Simulation summary

| formula | space group | case | method | vibrational quantum of I for the lower of two modes orthogonal to the reaction coordinate (rigid host) [meV] | higher vibrational energy ħω of I perpendicular to the migration path (host atoms fixed) [meV] |
|---|---|---|---|---|---|
| TiSi2 | Cmcm | I migration by the interstitial mechanism, at rest I takes a site of Si and pushes that atom out, at the highest saddle for diffusion within the (010) plane, I next to 2 Ti and 8 Si, host Si displaced off the lattice sites | DFT (r2SCAN) | 15 | 28 |